{"formula": "F_O in amorphous In-Ga oxide (In:Ga = 2:1)", "case": "where the host O had one 1.84 Å bond to Ga and two bonds to In of 2.11 and 2.20 Å", "xc": "DFT-HSE06", "remark": "a learned potential made the glass; not checked against measurements; one site in one model", "energy of the oxygen vacancy filling reaction with half a molecule of F2 (defect charge 0 unfilled and +1 filled, Fermi level at the conduction band minimum, negative if favoured) [eV]": -4.80, "energy of the oxygen vacancy filling reaction with half a molecule of F2 (defect charge +2 unfilled and +1 filled, Fermi level at the conduction band minimum, negative if favoured) [eV]": -3.35}
{"formula": "substitutional F at the O site in a-InGaZnO with In:Ga:Zn = 1:2:1", "case": "at the oxygen position bound to zinc at 1.93, 1.94 and 2.01 Å and to gallium at 2.02 Å before defect formation", "xc": "HISS", "remark": "a learned potential made the glass; not checked against measurements; one site in one model", "energy of the oxygen vacancy filling reaction with half a molecule of F2 (defect charge 0 unfilled and +1 filled, Fermi level at the conduction band minimum, negative if favoured) [eV]": -4.88, "energy of the oxygen vacancy filling reaction with half a molecule of F2 (defect charge +2 unfilled and +1 filled, Fermi level at the conduction band minimum, negative if favoured) [eV]": -5.16}
{"formula": "Cl_O in amorphous In-Ga oxide (In:Ga = 1:2)", "case": "O site originally coordinated by four Ga atoms at 1.88, 1.94, 2.03 and 2.07 Å", "xc": "DD-PBE0", "remark": "a learned potential made the glass; not checked against measurements; one site in one model; includes a lasting rearrangement of the glass", "energy of the oxygen vacancy filling reaction with half a molecule of Cl2 (defect charge 0 unfilled and +1 filled, Fermi level at the conduction band minimum, negative if favoured) [eV]": 0.10, "energy of the oxygen vacancy filling reaction with half a molecule of Cl2 (defect charge +2 unfilled and +1 filled, Fermi level at the conduction band minimum, negative if favoured) [eV]": -1.03}
{"formula": "F on O's site in amorphous In-Zn oxide (In:Zn = 2:1)", "case": "at an O site originally bonded to In at 2.07 Å, In at 2.15 Å, In at 2.23 Å, In at 2.52 Å", "xc": "DFT-HSE06", "remark": "a learned potential made the glass; not checked against measurements; one site in one model", "energy of the oxygen vacancy filling reaction with half a molecule of F2 (defect charge 0 unfilled and +1 filled, Fermi level at the conduction band minimum, negative if favoured) [eV]": -4.23, "energy of the oxygen vacancy filling reaction with half a molecule of F2 (defect charge +2 unfilled and +1 filled, Fermi level at the conduction band minimum, negative if favoured) [eV]": -4.50}